First-principles data

When Ge2Sn2STe3 in No. 99 is calculated with r²SCAN, the lattice constant a is 4.287 Å, the lattice constant c is 12.31 Å, the crystal density is 5.856 g/cm^3, the mean distance to the closest neighbouring atom is 2.775 Å and the mean bond length at the S site for 6-fold coordination is 3.035 Å.